amorphous InGaZnO4 of low density (5.24 g/cm³), In atom (bonded to 6 O at 2.04 to 2.43 Å), defect-free, quenched sample 7 / HSE06 on r2SCAN geometries (remark: such values missed their lab check, which had only other elements; a learned potential made the glass; the sign means little, as η is near 1) / ¹¹⁵In NQCC (C_Q): 204 MHz